{"compound": "B2AsSb", "space_group": "R3m", "system": "at 4 GPa", "method": "LDA", "directionally averaged hole effective mass (harmonic mean) [mₑ]": 0.230}
{"compound": "zinc-blende ZnS", "space_group": "F-43m", "system": "+2% biaxial strain in the (001) plane, other dimensions held", "method": "PBEsol", "remark": "doubtful", "mean biaxial stress (tension positive) [GPa]": 2.973}
{"compound": "cubic NaZnF3", "space_group": "#221", "method": "PET-OMAD-S (machine-learned potential)", "lowest optical-branch frequency at the BZ center (negative for an imaginary mode) [cm⁻¹]": -79.27}
{"compound": "NiAs-type PtSn", "space_group": "#194", "system": "-3.6% biaxial strain parallel to (0001), zero out-of-plane strain", "method": "PBEsol", "resistivity ρ at 300 K [uOhm cm]": 7.7}
{"compound": "TiIn2", "space_group": "I4/mmm", "method": "PBEsol", "ΔH_f [eV per atom]": -0.03}
{"compound": "tetragonal ordered Sc0.25Ga0.25Al0.5N", "space_group": "#99", "system": "uniaxial strain ε = -1% along [001]", "method": "PBEsol", "lattice constant a [angstrom]": 3.010, "c-axis lattice parameter [angstrom]": 8.273, "crystallographic density D_x [g cm⁻³]": 4.978, "mean NN distance [angstrom]": 2.001, "shortest bond length from Sc to its first coordination sphere [angstrom]": 2.129, "maximum first-shell bond length around scandium [angstrom]": 2.201}
{"compound": "6H-SiC", "experimental value": "hole mass = 1 m_e (6H)", "method": "r2SCAN", "directionally averaged hole effective mass (harmonic mean) [mₑ]": 0.602}
{"compound": "cubic SrH2", "space_group": "#225", "method": "r2SCAN", "computed bandgap energy [eV]": 1.27}
{"compound": "ZrTe", "space_group": "P-6m2", "system": "+2.4% uniaxial strain along [0001]", "method": "r2SCAN+SOC", "remark": "doubtful", "density of states within about 0.2 eV of the Fermi energy [states/eV per atom]": 0.128}
{"compound": "Zr3Sc", "space_group": "Pm-3m", "method": "PBEsol", "crystallographic density D_x [g cm⁻³]": 5.940, "mean NN distance [angstrom]": 3.158, "lattice constant a [angstrom]": 4.466, "⟨d⟩ from the Sc site to its 12 NNs [angstrom]": 3.158}
{"compound": "LaAgPb2", "space_group": "P4/nmm", "method": "optB88-vdW", "ΔH_f [eV per atom]": -0.36}
{"compound": "antifluorite Li2S", "system": "[110], [001] shear strain component = +1.5%", "method": "PET-OMAD-S (machine-learned potential)", "E_strain [meV atom⁻¹]": 0.318, "shearing stress [GPa]": 0.463}